Simulation summary

When WMnFeAl [F-43m] is calculated with HSE06 (remark: doubtful), the calculated band gap is 0.30 eV.
When RuO2 [C2/m] (-0.5% biaxial strain in the (001) plane) is calculated with MACE-MPA-0 (machine-learned potential), the energy relative to the unstrained cell is 0.346 meV/atom and the mean in-plane stress, positive in tension is -0.942 GPa.
We ran r2SCAN+D3(BJ) on MgSn3O4 [P4mm] (at 2 GPa) and found that its calculated smallest direct gap is 2.050 eV.
In experiments on FePd3 (Pm-3m), the band gap is 0 eV (a metal, no gap). We ran WC on L12 FePd3 (FM) and found that its calculated band gap is 0.00 eV.